| Crystal | Case | Functional | Result |
|---|---|---|---|
| pristine (101) facet of anatase TiO₂ | etch step *TiF2 + HF(g) → *TiF2-F + H (on 1 O) (HF splitting its H-F bond; once the site has reacted with 2 HF), 1.16 nm^2 surface supercell | r²SCAN+rVV10 | length of the new Ti-F bond in the product 1.90 Å |
| α-cristobalite SiO2(101) with 4.9 single silanols per nm² | etch step (*O)3TiF + HF(g) + H2O(g) → (*O)2TiF2···*OH + H2O(g) (HF adding across the Ti-O back bond, with H2O as the proton's relay; Ti in place of the reacting Si atom), 1.63 nm² cell | r²SCAN+rVV10 | length of the new Ti-F bond in the product 1.82 Å; length of the new O-H bond in the product 0.97 Å |